compound & case & theory & remark & result \\
\hline
surface reaction cyclo[CH2CH2CH2CH2CHCH](ads) → cyclo[CH2CH2CH2CHCHCH](ads) + H(ads) on Mo(110) & - & harmonic transition-state theory on r2SCAN+rVV10//rev-vdW-DF2 & the same calculation in rev-vdW-DF2 missed its lab check on barriers & log10 of the forward rate constant in s⁻¹ at 200 °C 11.6; log10 of the forward rate constant in s⁻¹ at 300 °C 11.8; log10 of the forward rate constant in s⁻¹ at 400 °C 12.0; 300 °C reverse rate constant per site at unit coverages, log10(k/s⁻¹) 5.4; log10 of the reactive sticking coefficient at 300 °C 0.0 \\
elementary step CH3NCH* → CH2NCH* + H* on the N-terminated (10-11) surface of ε-phase TaN & - & harmonic transition-state theory on RPBE//rev-vdW-DF2 & - & log10 of the forward rate constant in s⁻¹ at 200 °C -0.8; log10 of the forward rate constant in s⁻¹ at 300 °C 1.5; log10 of the forward rate constant in s⁻¹ at 400 °C 3.1; 300 °C reverse rate constant per site at unit coverages, log10(k/s⁻¹) -1.6 \\
CH3OH* → CH3O* + H* step on the Al-terminated γ-TiAl(110) slab & - & harmonic transition-state theory on r2SCAN+rVV10//rev-vdW-DF2 & the same calculation in rev-vdW-DF2 missed its lab check on barriers; the slab's lower magnetic state isn't used & log10 of the forward rate constant in s⁻¹ at 200 °C 10.2; log10 of the forward rate constant in s⁻¹ at 300 °C 10.7; log10 of the forward rate constant in s⁻¹ at 400 °C 11.0; 300 °C reverse rate constant per site at unit coverages, log10(k/s⁻¹) -0.8; log10 of the reactive sticking coefficient at 300 °C 0.0 \\
the reaction RuF4* → RuF3* + F* on Al-terminated RuAl(100) precovered with 5.6 CH3 per nm² & 1.07 nm² cell & harmonic transition-state theory on rev-vdW-DF2 & this method missed its lab check on clean surfaces' barriers; the layer rearranges into a higher form than its reference, and a lower one may exist & log10 of the forward rate constant in s⁻¹ at 200 °C 6.2; log10 of the forward rate constant in s⁻¹ at 300 °C 7.4; log10 of the forward rate constant in s⁻¹ at 400 °C 8.4; 300 °C reverse rate constant per site at unit coverages, log10(k/s⁻¹) -3.9 \\
HCOO(a) → CO2(a) + H(a) on the Ir(111) surface with a preadsorbed fluorine density of 13.6 atoms/nm² & 1.03 nm² cell & harmonic transition-state theory on r2SCAN+rVV10//rev-vdW-DF2 & the same calculation in rev-vdW-DF2 missed its lab check on clean surfaces' barriers; the barrier may be too high, as the path starts above the reactants' lowest state; the saddle is mainly another motion than the bond's breaking & log10 of the forward rate constant in s⁻¹ at 200 °C -9.9; log10 of the forward rate constant in s⁻¹ at 300 °C -5.6; log10 of the forward rate constant in s⁻¹ at 400 °C -2.6; 300 °C reverse rate constant per site at unit coverages, log10(k/s⁻¹) -5.1 \\
cyclo[C(C(C)(CH3))CHCHC(CH2)CHCH]* + O* → cyclo[C(C(C)(CH2))CHCHC(CH2)CHCH]* + OH* on Ru(0001) & - & harmonic transition-state theory on rev-vdW-DF2 & this method missed its lab check on barriers; the barrier may be too low, as DFT didn't follow the whole path & log10 of the forward rate constant in site⁻¹ s⁻¹ at 200 °C and unit coverages -2.1; log10 of the forward rate constant in site⁻¹ s⁻¹ at 300 °C and unit coverages 0.5; log10 of the forward rate constant in site⁻¹ s⁻¹ at 400 °C and unit coverages 2.4; 300 °C reverse rate constant per site at unit coverages, log10(k/s⁻¹) 7.1 \\
the reaction SiH2I2* → SiH2I* + I* on Si-terminated Mo3Si(110) & - & harmonic transition-state theory on optB88-vdW//rev-vdW-DF2 & the same calculation in rev-vdW-DF2 missed its lab check on barriers; it probably has a faster way to split & log10 of the forward rate constant in s⁻¹ at 200 °C 10.9; log10 of the forward rate constant in s⁻¹ at 300 °C 11.2; log10 of the forward rate constant in s⁻¹ at 400 °C 11.4; 300 °C reverse rate constant per site at unit coverages, log10(k/s⁻¹) 7.5; log10 of the reactive sticking coefficient at 300 °C 0.0 \\
elementary step CH2NH* → CH2* + NH* on RhAl(110) with mixed Al/Rh termination & - & harmonic transition-state theory on rev-vdW-DF2 & this method missed its lab check on barriers & log10 of the forward rate constant in s⁻¹ at 200 °C 3.4; log10 of the forward rate constant in s⁻¹ at 300 °C 5.2; log10 of the forward rate constant in s⁻¹ at 400 °C 6.4; 300 °C reverse rate constant per site at unit coverages, log10(k/s⁻¹) 3.8; log10 of the reactive sticking coefficient at 300 °C -1.1 \\
CH2NH2(ads) → CHNH2(ads) + H(ads) on HfSi(210) (Si termination, b < c < a setting) & - & harmonic transition-state theory on rev-vdW-DF2 & this method missed its lab check on barriers & log10 of the forward rate constant in s⁻¹ at 200 °C 6.0; log10 of the forward rate constant in s⁻¹ at 300 °C 7.2; log10 of the forward rate constant in s⁻¹ at 400 °C 8.1; 300 °C reverse rate constant per site at unit coverages, log10(k/s⁻¹) 4.7 \\
the reaction CH3CH2CH2CH2* → CH3CH2CHCH2* + H* on Rh(111) & - & harmonic transition-state theory on r2SCAN+rVV10//rev-vdW-DF2 & the same calculation in rev-vdW-DF2 missed its lab check on barriers; the slab's lower magnetic state isn't used & log10 of the forward rate constant in s⁻¹ at 200 °C 11.5; log10 of the forward rate constant in s⁻¹ at 300 °C 11.8; log10 of the forward rate constant in s⁻¹ at 400 °C 12.0; 300 °C reverse rate constant per site at unit coverages, log10(k/s⁻¹) 6.5 \\
reaction HBr* + O* → OH* + Br* on Mo/N-terminated β-Mo2N(001) & - & harmonic transition-state theory on optB88-vdW//rev-vdW-DF2 & the same calculation in rev-vdW-DF2 missed its lab check on barriers; no saddle, as the path falls straight to the products & log10 of the forward rate constant in site⁻¹ s⁻¹ at 200 °C and unit coverages 12.0; log10 of the forward rate constant in site⁻¹ s⁻¹ at 300 °C and unit coverages 12.2; log10 of the forward rate constant in site⁻¹ s⁻¹ at 400 °C and unit coverages 12.3; 300 °C reverse rate constant per site at unit coverages, log10(k/s⁻¹) -2.4 \\
reaction of Al(CH3CH(CH2)CH3)2* with TiBr4* to form Al(CH3CH(CH2)CH3)2Br* and TiBr3* on Al-terminated Al3Ti(110) & - & harmonic transition-state theory on r2SCAN+rVV10//rev-vdW-DF2 & the same calculation in rev-vdW-DF2 missed its lab check on barriers; may include the slab's own magnetism; the program warned about an electronic state; close to its periodic image, so may depend on the cell's size; further bonds break past the saddle & log10 of the forward rate constant in site⁻¹ s⁻¹ at 200 °C and unit coverages 6.3; log10 of the forward rate constant in site⁻¹ s⁻¹ at 300 °C and unit coverages 7.3; log10 of the forward rate constant in site⁻¹ s⁻¹ at 400 °C and unit coverages 8.0; 300 °C reverse rate constant per site at unit coverages, log10(k/s⁻¹) 8.7 \\
Cl atom transfer from adsorbed SiCl3CH2CHCH2 to the Si-terminated NiSi2(111) surface, leaving SiCl2CH2CHCH2* & - & harmonic transition-state theory on optB88-vdW//rev-vdW-DF2 & the same calculation in rev-vdW-DF2 missed its lab check on barriers & log10 of the forward rate constant in s⁻¹ at 200 °C 1.8; log10 of the forward rate constant in s⁻¹ at 300 °C 3.6; log10 of the forward rate constant in s⁻¹ at 400 °C 4.9; 300 °C reverse rate constant per site at unit coverages, log10(k/s⁻¹) -3.8; log10 of the reactive sticking coefficient at 300 °C -5.0 \\
bond scission of adsorbed HCOOH that gives CHOH* and O* on nickel (111) & - & harmonic transition-state theory on r2SCAN+rVV10//rev-vdW-DF2 & the same calculation in rev-vdW-DF2 missed its lab check on barriers & log10 of the forward rate constant in s⁻¹ at 200 °C 1.2; log10 of the forward rate constant in s⁻¹ at 300 °C 3.1; log10 of the forward rate constant in s⁻¹ at 400 °C 4.4; 300 °C reverse rate constant per site at unit coverages, log10(k/s⁻¹) 3.6; log10 of the reactive sticking coefficient at 300 °C -6.2 \\
the reaction HCHO* → CH2* + O* on W(110) & - & harmonic transition-state theory on optB88-vdW//rev-vdW-DF2 & the same calculation in rev-vdW-DF2 missed its lab check on barriers & log10 of the forward rate constant in s⁻¹ at 200 °C 10.4; log10 of the forward rate constant in s⁻¹ at 300 °C 10.9; log10 of the forward rate constant in s⁻¹ at 400 °C 11.3; 300 °C reverse rate constant per site at unit coverages, log10(k/s⁻¹) -4.6; log10 of the reactive sticking coefficient at 300 °C 0.0 \\
reaction C6H6* → cyclo[CCHCHCHCHCH]* + H* on Si-terminated hexagonal MoSi2(10-11) & - & harmonic transition-state theory on rev-vdW-DF2 & this method missed its lab check on barriers & log10 of the forward rate constant in s⁻¹ at 200 °C 2.9; log10 of the forward rate constant in s⁻¹ at 300 °C 4.5; log10 of the forward rate constant in s⁻¹ at 400 °C 5.7; 300 °C reverse rate constant per site at unit coverages, log10(k/s⁻¹) 2.4; log10 of the reactive sticking coefficient at 300 °C -6.5 \\
SiHCl2* dissociation to SiCl2* + H* on the Ti5Si3(0001) surface exposing both Si and Ti & - & harmonic transition-state theory on r2SCAN+rVV10//rev-vdW-DF2 & the same calculation in rev-vdW-DF2 missed its lab check on barriers; run without spin, with rev-vdW-DF2's change with spin added; the program warned about an electronic state & log10 of the forward rate constant in s⁻¹ at 200 °C 8.7; log10 of the forward rate constant in s⁻¹ at 300 °C 9.5; log10 of the forward rate constant in s⁻¹ at 400 °C 10.1; 300 °C reverse rate constant per site at unit coverages, log10(k/s⁻¹) 1.1 \\
the reaction COOH* → CO* + OH* on Al/Ni-terminated NiAl(110) & - & harmonic transition-state theory on optB88-vdW//rev-vdW-DF2 & the same calculation in rev-vdW-DF2 missed its lab check on barriers & log10 of the forward rate constant in s⁻¹ at 200 °C 8.0; log10 of the forward rate constant in s⁻¹ at 300 °C 8.9; log10 of the forward rate constant in s⁻¹ at 400 °C 9.5; 300 °C reverse rate constant per site at unit coverages, log10(k/s⁻¹) 1.0 \\
reaction Cu(Me-amd)* + O* → Cu(CH3NC(CH3)NCH2)* + OH* on Cu(111) & Me-amd: N,N'-dimethylacetamidinate & harmonic transition-state theory on optB88-vdW//rev-vdW-DF2 & the same calculation in rev-vdW-DF2 missed its lab check on barriers & log10 of the forward rate constant in site⁻¹ s⁻¹ at 200 °C and unit coverages 5.6; log10 of the forward rate constant in site⁻¹ s⁻¹ at 300 °C and unit coverages 6.9; log10 of the forward rate constant in site⁻¹ s⁻¹ at 400 °C and unit coverages 7.8; 300 °C reverse rate constant per site at unit coverages, log10(k/s⁻¹) 6.8 \\
the reaction SiI3N(C(CH3)(NCH(CH3)2))(CH(CH3)2)* → SiI2N(C(CH3)(NCH(CH3)2))(CH(CH3)2)* + I* on Co/Si-terminated CoSi(100) & - & harmonic transition-state theory on rev-vdW-DF2 & this method missed its lab check on barriers; an adsorbate has partly split; a lower, chelated state may have been missed; only an estimate, as no saddle converged & log10 of the forward rate constant in s⁻¹ at 200 °C 11.1; log10 of the forward rate constant in s⁻¹ at 300 °C 11.3; log10 of the forward rate constant in s⁻¹ at 400 °C 11.4 \\
decomposition of adsorbed CCHCC to adsorbed CHC and adsorbed C2 on the Co(0001) surface & - & harmonic transition-state theory on RPBE//rev-vdW-DF2 & - & log10 of the forward rate constant in s⁻¹ at 200 °C 0.4; log10 of the forward rate constant in s⁻¹ at 300 °C 2.7; log10 of the forward rate constant in s⁻¹ at 400 °C 4.3; 300 °C reverse rate constant per site at unit coverages, log10(k/s⁻¹) 4.4 \\
scission of chemisorbed RuCl2(CO)3 into adsorbed RuCl(CO)3 and adsorbed Cl on CsCl-type RuSi(110) with Ru/Si termination & - & harmonic transition-state theory on optB88-vdW//rev-vdW-DF2 & the same calculation in rev-vdW-DF2 missed its lab check on barriers & log10 of the forward rate constant in s⁻¹ at 200 °C 10.1; log10 of the forward rate constant in s⁻¹ at 300 °C 10.6; log10 of the forward rate constant in s⁻¹ at 400 °C 10.9; 300 °C reverse rate constant per site at unit coverages, log10(k/s⁻¹) 9.0; log10 of the reactive sticking coefficient at 300 °C 0.0 \\
the reaction SiI4* → SiI3* + I* on Si-terminated C54-TiSi2(111) & - & harmonic transition-state theory on optB88-vdW//rev-vdW-DF2 & the same calculation in rev-vdW-DF2 missed its lab check on barriers; the saddle is mainly another motion than the bond's breaking & log10 of the forward rate constant in s⁻¹ at 200 °C 11.8; log10 of the forward rate constant in s⁻¹ at 300 °C 12.0; log10 of the forward rate constant in s⁻¹ at 400 °C 12.1; 300 °C reverse rate constant per site at unit coverages, log10(k/s⁻¹) 0.8; log10 of the reactive sticking coefficient at 300 °C 0.0 \\
reaction ScCp2Cl* + H* → ScCpCl* + CpH* on Al/Sc-terminated Al3Sc(111) & - & harmonic transition-state theory on RPBE//rev-vdW-DF2 & DFT didn't follow the whole path; an earlier saddle may be higher & log10 of the forward rate constant in site⁻¹ s⁻¹ at 200 °C and unit coverages 0.4; log10 of the forward rate constant in site⁻¹ s⁻¹ at 300 °C and unit coverages 2.5; log10 of the forward rate constant in site⁻¹ s⁻¹ at 400 °C and unit coverages 4.0; 300 °C reverse rate constant per site at unit coverages, log10(k/s⁻¹) 6.1 \\
the reaction COOH* → CO* + OH* on Al-terminated Al3Ta(110) & - & harmonic transition-state theory on rev-vdW-DF2 & this method missed its lab check on barriers & log10 of the forward rate constant in s⁻¹ at 200 °C 6.8; log10 of the forward rate constant in s⁻¹ at 300 °C 7.8; log10 of the forward rate constant in s⁻¹ at 400 °C 8.6; 300 °C reverse rate constant per site at unit coverages, log10(k/s⁻¹) -0.6 \\
reaction Co(acac)* → Co(CH3C(O)CHC(CH2)O)* + H* on Si-terminated CoSi2(111) & acac: acetylacetonate & harmonic transition-state theory on optB88-vdW//rev-vdW-DF2 & the same calculation in rev-vdW-DF2 missed its lab check on barriers & log10 of the forward rate constant in s⁻¹ at 200 °C 2.7; log10 of the forward rate constant in s⁻¹ at 300 °C 4.4; log10 of the forward rate constant in s⁻¹ at 400 °C 5.7; 300 °C reverse rate constant per site at unit coverages, log10(k/s⁻¹) 2.2 \\
dissociation of Al(CH3CH(CH2)CH3)2(Me-amd)* into Al(CH3CH(CH2)CH3)(Me-amd)* and CH3CH(CH2)CH3* on Al/Ir-terminated IrAl(110) & Me-amd: N,N'-dimethylacetamidinate & harmonic transition-state theory on r2SCAN+rVV10//rev-vdW-DF2 & the same calculation in rev-vdW-DF2 missed its lab check on barriers & log10 of the forward rate constant in s⁻¹ at 200 °C 9.1; log10 of the forward rate constant in s⁻¹ at 300 °C 9.8; log10 of the forward rate constant in s⁻¹ at 400 °C 10.3; 300 °C reverse rate constant per site at unit coverages, log10(k/s⁻¹) 2.6; log10 of the reactive sticking coefficient at 300 °C 0.0 \\
splitting of chemisorbed AlH(CH3)Cl into adsorbed AlH(CH3) and a chlorine adatom on Al-terminated θ-CuAl2(001) & - & harmonic transition-state theory on optB88-vdW//rev-vdW-DF2 & the same calculation in rev-vdW-DF2 missed its lab check on barriers & log10 of the forward rate constant in s⁻¹ at 200 °C 10.7; log10 of the forward rate constant in s⁻¹ at 300 °C 11.1; log10 of the forward rate constant in s⁻¹ at 400 °C 11.4; 300 °C reverse rate constant per site at unit coverages, log10(k/s⁻¹) 11.2; log10 of the reactive sticking coefficient at 300 °C 0.0 \\
SiHI2* ⟶ SiHI* + I* at the Ni-terminated (100) facet of δ-phase Ni2Si (lattice constants b < a < c) & - & harmonic transition-state theory on rev-vdW-DF2 & this method missed its lab check on barriers; no saddle was found on the path; further bonds break past the saddle & log10 of the forward rate constant in s⁻¹ at 200 °C 13.0; log10 of the forward rate constant in s⁻¹ at 300 °C 13.1; log10 of the forward rate constant in s⁻¹ at 400 °C 13.1; 300 °C reverse rate constant per site at unit coverages, log10(k/s⁻¹) 8.2 \\
SiH3Cl* dissociation to SiH2Cl* + H* on Si-terminated IrSi(011) (cell axes ordered b < a < c) & - & harmonic transition-state theory on optB88-vdW//rev-vdW-DF2 & the same calculation in rev-vdW-DF2 missed its lab check on barriers & log10 of the forward rate constant in s⁻¹ at 200 °C 11.3; log10 of the forward rate constant in s⁻¹ at 300 °C 11.3; log10 of the forward rate constant in s⁻¹ at 400 °C 11.3; 300 °C reverse rate constant per site at unit coverages, log10(k/s⁻¹) 0.7; log10 of the reactive sticking coefficient at 300 °C -0.4 \\